## monocation [Cr(C$_2$H$_3$O$_2$)$_2$(H$_2$O)$_4$]⁺ in water solution, octahedral, quartet, ligand bound by 2 carboxyl O; ligand, in any protonation state: acetate
B3LYP-D4/C-PCM with 12 explicit outer waters results
mean bond length from Cr to the ligand's carboxyl O: 1.977 Å
mean bond length from Cr to water: 2.005 Å
number of hydrogen bonds donated to the outer waters: 6
number of hydrogen bonds accepted from the outer waters: 5